Simulation summary

According to r²SCAN+rVV10, K6TeBr4 in Cmcm has a Vzz(Te) of -11.5 ×10²¹ V/m² and a quadrupole asymmetry parameter for tellurium of 0.37.
According to r²SCAN+rVV10, AuCsPSSe₂ in C2/m has a Vzz(Cs) of 4.05 ×10²¹ V/m², a quadrupole asymmetry parameter for cesium of 0.04, a magnitude of e²qQ/h at the Cs site of 0.336 MHz, a maximum cesium nuclear quadrupole resonance (NQR) frequency of 0.072 MHz, a Vzz(P) of -2.15 ×10²¹ V/m² and a quadrupole asymmetry parameter for phosphorus of 0.31.
According to r2SCAN meta-GGA, Ti3FeC in Cmcm has a Vzz(Fe) of -3.66 ×10²¹ V/m², a quadrupole asymmetry parameter for iron of 0.38, a Vzz(C) of -0.15 ×10²¹ V/m² and a quadrupole asymmetry parameter for carbon of 0.78.
At the r2SCAN meta-GGA level, RbNi2Se3 in R-3m shows a Vzz(Rb) of -2.81 ×10²¹ V/m², a quadrupole asymmetry parameter for rubidium of 0.00, a magnitude of e²qQ/h at the Rb site of 9.08 MHz, a maximum rubidium nuclear quadrupole resonance (NQR) frequency of 4.54 MHz, a Vzz(Se) of -7.66 ×10²¹ V/m² and a quadrupole asymmetry parameter for selenium of 0.63.
According to r²SCAN+rVV10, C₁₁H₁₅NO₂ in P2₁ has a Vzz(N) of -10.5 ×10²¹ V/m², a quadrupole asymmetry parameter for nitrogen of 0.08, a magnitude of e²qQ/h at the N site of 5.20 MHz and a maximum nitrogen nuclear quadrupole resonance (NQR) frequency of 4.00 MHz.
According to r2SCAN meta-GGA, P₃Pt₇Sr₂Ta in I4̄m2 has a Vzz(Sr) of -2.07 ×10²¹ V/m², a quadrupole asymmetry parameter for strontium of 0.50, a magnitude of e²qQ/h at the Sr site of 15.2 MHz, a maximum strontium nuclear quadrupole resonance (NQR) frequency of 2.49 MHz, a Vzz(Ta) of 0.83 ×10²¹ V/m² and a quadrupole asymmetry parameter for tantalum of 0.00.
According to r2SCAN meta-GGA, BiC₂Hf₄Se in P6̄m2 has a Vzz(C) of 0.18 ×10²¹ V/m², a quadrupole asymmetry parameter for carbon of 0.00, a Vzz(Bi) of -41.3 ×10²¹ V/m², a quadrupole asymmetry parameter for bismuth of 0.00, a magnitude of e²qQ/h at the Bi site of 422 MHz and a maximum bismuth nuclear quadrupole resonance (NQR) frequency of 70.3 MHz.
According to r2SCAN meta-GGA, Ga₉Ru₅Sr₂ in I4/mmm has a Vzz(Sr) of 9.24 ×10²¹ V/m², a quadrupole asymmetry parameter for strontium of 1, a magnitude of e²qQ/h at the Sr site of 68.1 MHz and a maximum strontium nuclear quadrupole resonance (NQR) frequency of 10.4 MHz.